Calculated properties

| formula | space group | system | theory | remark | result |
|---|---|---|---|---|---|
| diamond cubic Si | No. 227 | S_Si center, μ_tot(q = +2) = 0 μB, μ_tot(q = +1) = 1 μB | HISS | - | mass-weighted structural difference ΔQ = (Σ mi ΔR_i²)^½ between charge states +2 and +1 0.42 amu^½ Å; maximum displacement of any atom between the q = +2 and q = +1 geometries 0.02 Å |
| N vacancy near the interface of a SiO₂ layer on top of Si₃N₄ | - | site in the amorphous Si₃N₄ film, 3.1 Å off interface 1, CN = 3 (Si) | HSE06 hybrid DFT | one site in one model; not converged with the cell's size; this method missed its lab check; includes rebonding | mass-weighted atomic displacement on charge capture or emission, ΔQ (-1/-3) 13.2 amu^½ Å |
| β-Si3N4 | P63/m | interstitial Ti, net spin 2 μB at charge +2 and 3 μB at charge +1 | HSE06 hybrid DFT | - | mass-weighted structural difference ΔQ = (Σ mi ΔR_i²)^½ between charge states +2 and +1 0.65 amu^½ Å; maximum displacement of any atom between the q = +2 and q = +1 geometries 0.04 Å |
| m-ZrO₂ | - | Va_O center, O site with Zr coordination number 4 and average bond distance 2.21 Å, supercell moment 1 μB for charge +1, 0 μB for charge 0, metastable atomic arrangement for charge +1 | r2SCAN meta-GGA | - | mass-weighted structural difference ΔQ = (Σ mi ΔR_i²)^½ between charge states +1 and 0 1.97 amu^½ Å; maximum displacement of any atom between the q = +1 and q = 0 geometries 0.09 Å |
| 4H-SiC | - | Co_Si center, at a hexagonal (h) Si lattice site, total spin moment 0 μB in the +1 charge state and 1 μB in the 0 charge state | HISS | - | mass-weighted structural difference ΔQ = (Σ mi ΔR_i²)^½ between charge states +1 and 0 0.80 amu^½ Å; maximum displacement of any atom between the q = +1 and q = 0 geometries 0.06 Å |
| monoclinic HfO₂ | - | Tiᵢ center, μ_tot(q = 0) = 0 μB, μ_tot(q = -1) = 1 μB | r2SCAN meta-GGA | the spin is unsure | mass-weighted structural difference ΔQ = (Σ mi ΔR_i²)^½ between charge states 0 and -1 5.09 amu^½ Å; maximum displacement of any atom between the q = 0 and q = -1 geometries 0.54 Å |
| alpha-quartz SiO2 | P3221 | As on Si's site next to interstitial H, net spin 1 μB at charge -1 and 0 μB at charge -2, in a metastable form at charge -1 | HISS | one charge is never the lowest (negative U); the pair isn't bound at some charges | mass-weighted structural difference ΔQ = (Σ mi ΔR_i²)^½ between charge states -1 and -2 5.04 amu^½ Å; maximum displacement of any atom between the q = -1 and q = -2 geometries 0.61 Å |
| interstitial H near the a-SiO₂/a-InGaZnO₄ interface | - | 5.7 Å from interface 1 in a-SiO₂, bonded to 1 O for q = +1 and to 1 Si for q = -1 | HSE06 hybrid DFT | one site in one model; a metastable level; includes a wider rearrangement of the stack; its depth differs with its charge; this method missed its lab check; includes rebonding | mass-weighted atomic displacement on charge capture or emission, ΔQ (0/-1) 19.7 amu^½ Å |